compound & symmetry & case & method & remark & result \\
\hline
cubic NiAl (nickel monoaluminide) & Pm-3m & gold impurity atoms dissolved, chemical-potential range limited by precipitation of the pure elements or by vacancies forming spontaneously, without other compounds as competing phases & RPBE on r²SCAN geometries & the same calculation in r2SCAN missed its lab check; this route is in doubt & equilibrium activation energy for diffusion by the Ni vacancy mechanism, relative to its most stable site (Ni-rich limit) 4.35 eV; Q (V_Ni mechanism, equilibrium, Al-rich, from the most stable site) 2.31 eV \\
orthorhombic NiSi (nickel monosilicide) & Pnma & yttrium impurity atoms dissolved, chemical-potential range limited by precipitation of the pure elements or by vacancies forming spontaneously, without other compounds as competing phases & PBEsol on r²SCAN geometries & the same calculation in r2SCAN missed its lab check; this route is in doubt & equilibrium activation energy for diffusion by the Ni vacancy mechanism, relative to its most stable site (Ni-rich limit) 5.91 eV; Q (V_Ni mechanism, equilibrium, Si-rich, from the most stable site) 2.36 eV \\